DFT results

[r2SCAN] orthorhombic CaB3O5(OH) (Pna21): energy separation to the next conduction band at the CBM = 0.61 eV, minimum VB1–VB2 splitting over states near the VBM = 0.00 eV, hole effective mass in the lightest direction = 5.56 m0, hole effective mass in the heaviest direction = 17.16 m0, magnitude of the exchange splitting of the valence band edge = 0.00 eV, energy separation to the next band at the valence band maximum = 0.08 eV
[r2SCAN] orthorhombic ScGaAl2O6 (Pna21): energy separation to the next conduction band at the CBM = 0.83 eV, minimum VB1–VB2 splitting over states near the VBM = 0.00 eV, hole effective mass in the lightest direction = 3.81 m0, hole effective mass in the heaviest direction = 6.70 m0, magnitude of the exchange splitting of the valence band edge = 0.00 eV, energy separation to the next band at the valence band maximum = 0.03 eV
[r2SCAN] rhombohedral Sr2MgTeO6 (R-3m): energy separation to the next conduction band at the CBM = 0.93 eV, minimum VB1–VB2 splitting over states near the VBM = 0.03 eV, hole effective mass in the lightest direction = 1.91 m0, hole effective mass in the heaviest direction = 4.38 m0, magnitude of the exchange splitting of the valence band edge = 0.00 eV, energy separation to the next band at the valence band maximum = 0.16 eV
[r2SCAN] Sr4HfN4 (P-1): energy separation to the next conduction band at the CBM = 0.90 eV, minimum VB1–VB2 splitting over states near the VBM = 0.11 eV, hole effective mass in the lightest direction = 1.50 m0, hole effective mass in the heaviest direction = 3.22 m0, magnitude of the exchange splitting of the valence band edge = 0.00 eV, energy separation to the next band at the valence band maximum = 0.23 eV
[r2SCAN+rVV10] orthorhombic HgCd3As2Br2 (Pmma): energy separation to the next conduction band at the CBM = 1.10 eV, minimum VB1–VB2 splitting over states near the VBM = 0.00 eV, hole effective mass in the lightest direction = 0.22 m0, hole effective mass in the heaviest direction = 4.58 m0, magnitude of the exchange splitting of the valence band edge = 0.00 eV, energy separation to the next band at the valence band maximum = 0.21 eV
[r2SCAN+rVV10] orthorhombic CdZnInOF5 (Cmmm): energy separation to the next conduction band at the CBM = 2.51 eV, minimum VB1–VB2 splitting over states near the VBM = 0.49 eV, hole effective mass in the lightest direction = 2.06 m0, magnitude of the exchange splitting of the valence band edge = 0.00 eV, energy separation to the next band at the valence band maximum = 1.03 eV
[r2SCAN] SrAl2GeO6 (P21/c): energy separation to the next conduction band at the CBM = 1.88 eV, minimum VB1–VB2 splitting over states near the VBM = 0.00 eV, hole effective mass in the lightest direction = 5.25 m0, hole effective mass in the heaviest direction = 9.15 m0, magnitude of the exchange splitting of the valence band edge = 0.00 eV, energy separation to the next band at the valence band maximum = 0.15 eV
[r2SCAN] SnGeSe2 (Pmn21): energy separation to the next conduction band at the CBM = 1.62 eV, minimum VB1–VB2 splitting over states near the VBM = 0.31 eV, hole effective mass in the lightest direction = 0.18 m0, hole effective mass in the heaviest direction = 2.55 m0, magnitude of the exchange splitting of the valence band edge = 0.00 eV, energy separation to the next band at the valence band maximum = 0.70 eV